Computed values

tetragonal V3Rh2 [I4/mmm]
functional: r²SCAN
unscreened free-electron (Drude) plasma energy: 4.32 eV
smallest eigenvalue of the unscreened plasma frequency tensor: 3.23 eV
lowest-energy plasmon: 11.41 eV
plasmonic figure of merit −ε′/ε″ at 633 nm: 0.13
solar absorptance at zero transmittance: 34 %
visible light transmittance of a 10 nm film: 12 %

tetragonal Sr2Rh3IrSn4 [P-4m2]
functional: r²SCAN
unscreened free-electron (Drude) plasma energy: 3.67 eV
smallest eigenvalue of the unscreened plasma frequency tensor: 2.29 eV
lowest-energy plasmon: 12.31 eV
plasmonic figure of merit −ε′/ε″ at 633 nm: 0.47
solar absorptance at zero transmittance: 38 %
visible light transmittance of a 10 nm film: 36 %

cubic Li2AuGa [F-43m]
functional: r²SCAN
unscreened free-electron (Drude) plasma energy: 7.85 eV
lowest-energy plasmon: 3.34 eV
photon-energy span of the clear window above the plasmon: 0.00 eV
plasmonic figure of merit −ε′/ε″ at 633 nm: 4.2
solar absorptance at zero transmittance: 15 %
visible light transmittance of a 10 nm film: 55 %

orthorhombic NbNi2Rh [Pmmn]
functional: r²SCAN
unscreened free-electron (Drude) plasma energy: 2.80 eV
smallest eigenvalue of the unscreened plasma frequency tensor: 2.63 eV
lowest-energy plasmon: 14.60 eV
solar absorptance at zero transmittance: 38 %
visible light transmittance of a 10 nm film: 10 %
spectral width of the hyperbolic regime: 0.00 eV

hexagonal ScPtGe [P63mc]
functional: r²SCAN
unscreened free-electron (Drude) plasma energy: 4.82 eV
smallest eigenvalue of the unscreened plasma frequency tensor: 4.73 eV
lowest-energy plasmon: 15.81 eV
solar absorptance at zero transmittance: 50 %
visible light transmittance of a 10 nm film: 26 %
spectral width of the hyperbolic regime: 0.00 eV

tetragonal Nb2Pt9Al [P4/mmm]
functional: r²SCAN
unscreened free-electron (Drude) plasma energy: 2.51 eV
smallest eigenvalue of the unscreened plasma frequency tensor: 1.94 eV
solar absorptance at zero transmittance: 41 %
visible light transmittance of a 10 nm film: 12 %
spectral width of the hyperbolic regime: 0.00 eV
avg. Im ε_inter for λ from 800 to 2500 nm: 35

hexagonal Y3Mg3Ag2Au [P-62m]
functional: r²SCAN
unscreened free-electron (Drude) plasma energy: 3.77 eV
smallest eigenvalue of the unscreened plasma frequency tensor: 3.04 eV
lowest-energy plasmon: 5.02 eV
plasmonic figure of merit −ε′/ε″ at 633 nm: 0.57
solar absorptance at zero transmittance: 34 %
visible light transmittance of a 10 nm film: 32 %

tetragonal Ni5Zn2Sn [I4/mmm]
functional: r²SCAN
unscreened free-electron (Drude) plasma energy: 4.86 eV
smallest eigenvalue of the unscreened plasma frequency tensor: 4.38 eV
lowest-energy plasmon: 15.51 eV
plasmonic figure of merit −ε′/ε″ at 633 nm: 0.60
solar absorptance at zero transmittance: 39 %
visible light transmittance of a 10 nm film: 36 %

orthorhombic YNbC2 [Pnma]
functional: r²SCAN
unscreened free-electron (Drude) plasma energy: 2.87 eV
smallest eigenvalue of the unscreened plasma frequency tensor: 2.46 eV
lowest-energy plasmon: 14.62 eV
solar absorptance at zero transmittance: 53 %
visible light transmittance of a 10 nm film: 31 %
spectral width of the hyperbolic regime: 0.00 eV

YPtGa [Pnma]
functional: r²SCAN
unscreened free-electron (Drude) plasma energy: 4.09 eV
smallest eigenvalue of the unscreened plasma frequency tensor: 3.40 eV
lowest-energy plasmon: 14.25 eV
plasmonic figure of merit −ε′/ε″ at 633 nm: 0.16
solar absorptance at zero transmittance: 42 %
visible light transmittance of a 10 nm film: 36 %

Sr3Mg9Zn2 [Immm]
functional: r²SCAN
unscreened free-electron (Drude) plasma energy: 4.13 eV
smallest eigenvalue of the unscreened plasma frequency tensor: 3.63 eV
lowest-energy plasmon: 9.89 eV
plasmonic figure of merit −ε′/ε″ at 633 nm: 1.2
solar absorptance at zero transmittance: 25 %
visible light transmittance of a 10 nm film: 34 %

cubic Tb4PtGa12 [Im-3m]
functional: r²SCAN
unscreened free-electron (Drude) plasma energy: 3.65 eV
lowest-energy plasmon: 14.52 eV
plasmonic figure of merit −ε′/ε″ at 633 nm: 0.16
solar absorptance at zero transmittance: 35 %
visible light transmittance of a 10 nm film: 16 %
avg. Im ε_inter for λ from 800 to 2500 nm: 58